Within r2SCAN+SOC, BiHgNaS4 in I-4 is found to have a hole mass (harmonic mean over directions) of 0.897 m_e.